We ran r²SCAN on Al2BaN4Sr2 in #52 and found that its heat of formation is -1.17 eV/atom. When Cd2Mg2S3Te (210) in #31 is calculated with r²SCAN+rVV10, the E_surf is 0.52 J m⁻². When N3Sr2Ta in #15 is calculated with r²SCAN, the bulk elastic modulus is 76 GPa. When Hf2N4RbTi in #160 is calculated with r²SCAN, the theoretical density is 8.71 g/cm³, the E_coh is 6.19 eV/atom and the density of states at the Fermi level is 0.276 per eV per atom. When AgHf2Te4 in Pm is calculated with r²SCAN+rVV10, the mean atomic volume is 30.0 Å³/atom. When MgSnF6 in R-3 is calculated with HSE06, the calculated Eg (direct) is 7.85 eV. When Ir2Pt2RhRu in #10 is calculated with r²SCAN, the mean atomic volume is 14.4 Å³/atom. We ran r²SCAN+U on Mn8WSi15O40 in P-1 and found that its bulk elastic modulus is 148 GPa. When Zr3(CN2)N3 in Pmmm is calculated with r²SCAN, the weighted surface energy of the Wulff shape is 0.97 J m⁻², the percentage of total facet area from the dominant form in the equilibrium morphology is 46 %, the flatness of the Wulff construction is 1.07, the Wulff shape elongation is 1.07, the equilibrium morphology sphericity is 0.86 and the energy of formation for a particle 5 nanometres in size is -1.170 eV/atom. When C6Mo3PtTa4 in #187 is calculated with r²SCAN, the theoretical density is 13.02 g/cm³, the energy relative to competing phases is 94 meV/atom, the E_coh is 7.52 eV/atom and the density of states at the Fermi level is 0.41 per eV per atom. We ran r²SCAN on B2O5Si in #5 and found that its EST (hole) is 0.86 eV and its ε_STH − ε_VBM is 2.27 eV. When GdAsO3 in Pnma is calculated with r²SCAN (remark: the magnetic order is undecided), the maximum local magnetic moment is 6.87 Bohr magnetons, the saturation magnetization is 0.00 T and the E(lowest non-FM order) − E(FM) is 0.0 meV per magnetic atom.